{"compound": "amorphous indium gallium zinc oxide with an atomic ratio of In:Ga:Zn = 1:2:1", "system": "Ga atom (bonded to 5 O at 1.85 to 2.05 Å), pristine, quenched model 4", "method": "r2SCAN", "remark": "such values missed their lab check; a learned potential made the glass", "⁷¹Ga quadrupole coupling C_Q (eQV_zz/h) [MHz]": 16.5, "EFG tensor asymmetry": 0.87}
{"compound": "reduced-density amorphous InGaZnO4 (ρ = 5.24 g cm⁻³)", "system": "Ga atom (bonded to 4 O; 3.40 Å from the defect) at interstitial H (charge +1; as a hydroxyl; nearest metals In at 2.4 Å, In at 2.6 Å, Ga at 2.9 Å, Ga at 3.0 Å and Zn at 3.2 Å)", "method": "HSE06 on r2SCAN geometries", "remark": "such values missed their lab check; a learned potential made the glass", "⁷¹Ga quadrupole coupling C_Q (eQV_zz/h) [MHz]": 24.9}
{"compound": "amorphous indium gallium zinc oxide with an atomic ratio of In:Ga:Zn = 2:1:2", "system": "Ga atom (bonded to 5 O; 3.61 Å from the defect) at an O vacancy (charge 0; the missing O was bonded to 1 In, 1 Ga and 1 Zn; nearest metals Ga at 1.6 Å, Zn at 1.6 Å, In at 2.0 Å, In at 3.5 Å and Ga at 3.6 Å)", "method": "r2SCAN", "remark": "such values missed their lab check; a learned potential made the glass", "⁷¹Ga quadrupole coupling C_Q (eQV_zz/h) [MHz]": 12.9, "EFG tensor asymmetry": 0.72}
{"compound": "amorphous indium gallium zinc oxide with an atomic ratio of In:Ga:Zn = 1:3:2", "system": "Ga atom (bonded to 4 O; 1.73 Å from the defect) at an O vacancy (charge +2; the missing O was bonded to 3 Ga; nearest metals Ga at 1.7 Å, Ga at 1.9 Å, Zn at 3.1 Å, Zn at 3.3 Å and Ga at 3.4 Å)", "method": "HSE06 on r2SCAN geometries", "remark": "such values missed their lab check; a learned potential made the glass; includes a lasting rearrangement of the glass", "⁷¹Ga quadrupole coupling C_Q (eQV_zz/h) [MHz]": 20.3}
{"compound": "non-crystalline Ga2O3", "system": "Ga atom (bonded to 5 O; 3.40 Å from the defect) at interstitial H (charge +1; as a hydroxyl; nearest metals Ga at 2.4 Å, Ga at 2.5 Å, Ga at 2.7 Å, Ga at 3.1 Å and Ga at 3.3 Å)", "method": "LAK on r2SCAN geometries", "remark": "such values missed their lab check; a learned potential made the glass; includes a lasting rearrangement of the glass", "⁷¹Ga quadrupole coupling C_Q (eQV_zz/h) [MHz]": 17.8}
{"compound": "amorphous indium gallium zinc oxide with an atomic ratio of In:Ga:Zn = 1:1:4", "system": "Ga atom (bonded to 4 O at 1.80 to 1.87 Å), pristine, quenched model 3", "method": "HSE06 on r2SCAN geometries", "remark": "such values missed their lab check; a learned potential made the glass", "⁷¹Ga quadrupole coupling C_Q (eQV_zz/h) [MHz]": -18.1}
{"compound": "amorphous indium gallium zinc oxide with an atomic ratio of In:Ga:Zn = 3:1:1", "system": "Ga atom (with a share of the trapped electrons; neighbours O at 1.86, 1.88 and 1.95 Å; nearest metal Zn at 2.34 Å; 2.62 Å from the defect) at interstitial H (charge -1; as a hydroxyl; nearest metals Zn at 2.3 Å, Zn at 2.4 Å, Ga at 2.5 Å, Ga at 2.6 Å and In at 2.6 Å)", "method": "LAK on r2SCAN geometries", "remark": "such values missed their lab check; a learned potential made the glass; it may ionize in a larger cell; metals trap two of the electrons, and in HSE06 such forms are almost never as stable as charge +1", "⁷¹Ga quadrupole coupling C_Q (eQV_zz/h) [MHz]": -27.3, "EFG tensor asymmetry": 0.75}
{"compound": "amorphous ternary oxide containing indium and gallium in a mole ratio of 1 to 2", "system": "Ga atom (bonded to 5 O; 3.61 Å from the defect) at an O vacancy holding two H (charge 0; as two H on metals; the missing O was bonded to 1 In and 2 Ga; nearest metals Ga at 1.9 Å, In at 2.4 Å, In at 3.1 Å, Ga at 3.3 Å and Ga at 3.4 Å)", "method": "LAK on r2SCAN geometries", "remark": "such values missed their lab check; a learned potential made the glass; includes a lasting rearrangement of the glass", "⁷¹Ga quadrupole coupling C_Q (eQV_zz/h) [MHz]": -13.2}
{"compound": "amorphous ternary oxide containing indium and gallium in a mole ratio of 1 to 1", "system": "Ga atom (bonded to 5 O; to 4 O without the defect; 3.46 Å from the defect) at an O vacancy (charge +2; the missing O was bonded to 3 In; nearest metals In at 1.9 Å, In at 2.3 Å, In at 2.4 Å, In at 3.1 Å and Ga at 3.2 Å)", "method": "r2SCAN", "remark": "such values missed their lab check; a learned potential made the glass; the sign means little, as η is near 1", "⁷¹Ga quadrupole coupling C_Q (eQV_zz/h) [MHz]": 21.7, "EFG tensor asymmetry": 0.90}
{"compound": "amorphous In-Ga-Zn oxide (In:Ga:Zn = 3:2:1)", "system": "Ga atom (bonded to 4 O; 3.22 Å from the defect) at interstitial H (charge -1; as H on metal; nearest metals In at 1.7 Å, Zn at 2.8 Å, In at 3.1 Å, Ga at 3.2 Å and Ga at 3.2 Å)", "method": "HSE06 on r2SCAN geometries", "remark": "such values missed their lab check; a learned potential made the glass; usually not the lowest form at this charge", "⁷¹Ga quadrupole coupling C_Q (eQV_zz/h) [MHz]": -19.9}
{"compound": "amorphous indium gallium zinc oxide with an atomic ratio of In:Ga:Zn = 2:2:1", "system": "Ga atom (bonded to 4 O; 3.17 Å from the defect) at interstitial H (charge -1; as H on metal; nearest metals Ga at 1.7 Å, Zn at 1.8 Å, Zn at 2.7 Å, Ga at 3.0 Å and Ga at 3.1 Å)", "method": "LAK on r2SCAN geometries", "remark": "such values missed their lab check; a learned potential made the glass; usually not the lowest form at this charge", "⁷¹Ga quadrupole coupling C_Q (eQV_zz/h) [MHz]": -14.8}
{"compound": "amorphous ternary oxide containing gallium and zinc in a mole ratio of 5 to 1", "system": "Ga atom (bonded to 5 O; 2.40 Å from the defect) at interstitial H (charge -1; as a hydroxyl; nearest metals Zn at 2.4 Å, Ga at 2.4 Å, Ga at 2.9 Å, Ga at 3.1 Å and Ga at 3.6 Å)", "method": "LAK on r2SCAN geometries", "remark": "such values missed their lab check; a learned potential made the glass; metals trap two of the electrons, and in HSE06 such forms are almost never as stable as charge +1; includes a lasting rearrangement of the glass", "⁷¹Ga quadrupole coupling C_Q (eQV_zz/h) [MHz]": -10.0}
{"compound": "amorphous In-Ga-Zn oxide (In:Ga:Zn = 2:1:1)", "system": "Ga atom (bonded to 5 O; 3.01 Å from the defect) at interstitial H (charge -1; as H on metal; nearest metals Ga at 1.8 Å, In at 2.1 Å, Zn at 2.6 Å, Zn at 2.7 Å and In at 3.0 Å)", "method": "HSE06 on r2SCAN geometries", "remark": "such values missed their lab check; a learned potential made the glass; usually not the lowest form at this charge", "⁷¹Ga quadrupole coupling C_Q (eQV_zz/h) [MHz]": 15.7}
{"compound": "amorphous In-Ga oxide (In:Ga = 1:5)", "system": "Ga atom (neighbours O at 1.84, 1.89, 1.96, 2.00 and 2.03 Å; nearest metal Ga at 3.07 Å; 2.43 Å from the defect) at interstitial H (charge +1; as a hydroxyl; nearest metals Ga at 2.3 Å, Ga at 2.4 Å, Ga at 2.5 Å, Ga at 2.8 Å and Ga at 3.4 Å)", "method": "r2SCAN", "remark": "such values missed their lab check; a learned potential made the glass; includes a lasting rearrangement of the glass", "⁷¹Ga quadrupole coupling C_Q (eQV_zz/h) [MHz]": -17.9, "EFG tensor asymmetry": 0.65}
{"compound": "amorphous In-Ga-Zn oxide (In:Ga:Zn = 1:3:6)", "system": "Ga atom (bonded to 4 O; to 5 O without the defect; 1.84 Å from the defect) at an O vacancy (charge +2; the missing O was bonded to 1 Ga and 2 Zn; nearest metals Ga at 1.8 Å, Zn at 2.6 Å, Zn at 3.0 Å, Zn at 3.3 Å and Zn at 3.5 Å)", "method": "HSE06 on r2SCAN geometries", "remark": "such values missed their lab check; a learned potential made the glass; includes a lasting rearrangement of the glass", "⁷¹Ga quadrupole coupling C_Q (eQV_zz/h) [MHz]": -13.0}